crystal & symmetry & system & theory & remark & result \\
\hline
Ge(110):H (1 H per top Ge) & - & etch step (*Ge)(*GeH)2GeH + HCl(g) → (*Ge)(*GeH)2GeCl + H2(g) (HCl replacing H), 1.36 nm² cell & HSE06-D3(BJ)//r2SCAN+rVV10 with a ωB97M-V cluster correction & not checked against measurements & pre-reaction adsorption energy (negative = favorable) -0.14 eV; ΔE (separated reactants → separated products) -0.68 eV \\
the first intermediate in the aqueous cleavage of the Al-O bond of Al(OH)2(H2O)-OSi(OH)3 (a cluster model of a silicate of Al) by HF & - & 3 further explicit waters, etchant at 1 mol/L, a path on which the metal first binds the new group; at this point: with the bond whole and a new group other than water on the metal & B3LYP-D4/C-PCM & - & interatomic distance r(Al-O) for the bond to the departing group 1.730 Å; internuclear separation R(Al–F) of the new bond 1.700 Å; ∠(new ligand–central atom–leaving group) 111 degrees \\
4H-carborundum & P6$_{3}$mc & $\mathrm{F_{i}}$ center, 4H polytype, charge -1, no free-carrier scattering, averaged over directions & r2SCAN + T-matrix and Boltzmann transport & this method missed its lab check on dopants that give free carriers; the defect's scattering is probably a little low & κ$_{L}$ at 300 K with 1 × 10¹⁷ defects/cm³ 428 W m-1 K-1; 300 K lattice thermal conductivity at a defect density of 1E18 cm-3 426 W m-1 K-1; k$_{L}$ (300 K, defect conc. 1e19 cm⁻³) 404 W m-1 K-1; lattice contribution to the thermal conductivity at 300 K with 1 × 10²⁰ defects per cm³ 297 W m-1 K-1; lattice thermal conductivity at 300 K for a defect concentration of 1 × 10²¹ cm⁻³ 137 W m-1 K-1 \\
organosilicate glass (SiCOH) with one methyl group to each Si (modelled as Si22C22O33H66) & - & reaction Si-O + H2 → Si-H + H-O of one molecule with one Si-O bond, at one 1.63 Å bond picked as typical, with the attacked Si bonded to 3 O and 1 C, and the leaving O to 2 Si at an angle of 148° to the bond & PBE0-D3(BJ) on r2SCAN+rVV10 geometries & not checked against measurements; the glass is a bond-switching model & energy of the pre-reaction complex relative to the gas-phase molecule and the bare glass -0.01 eV \\
the gas-phase dissociative electron attachment e⁻ + GaBr3(C2H4) → GaBr2(C2H4)⁻ (as loosely held pieces) + Br & - & - & ωB97M-V//ωB97X-D3(BJ) & not checked against measurements & thermodynamic threshold (T = 0 K) 0.50 eV \\
process PS(g) + e⁻ → P⁺(g) + S(g) + 2e⁻ & - & - & ωB97M-V//ωB97X-D3(BJ) & not checked against measurements & thermodynamic threshold (T = 0 K) 14.86 eV \\
C40 niobium digermanide & - & r2SCAN structure & GGA-PBEsol & - & ballistic-limit conductance per cross-sectional area, current crossing the (0001) plane 0.405 ×10¹⁵ S/m²; ballistic-limit conductance per cross-sectional area, current crossing the (10$\bar{1}$0) plane 0.415 ×10¹⁵ S/m²; ballistic-limit conductance per cross-sectional area, current crossing the (11$\bar{2}$0) plane 0.428 ×10¹⁵ S/m²; ballistic-limit conductance per cross-sectional area, current crossing the (10$\bar{1}$1) plane 0.434 ×10¹⁵ S/m² \\
gas-phase reaction NbBr5 → NbBr4 + Br & - & - & ωB97M(2)//PBE0-D3(BJ) & not checked against measurements & ΔH$_{r}$(T = 298 K) 212.9 kJ mol⁻¹ \\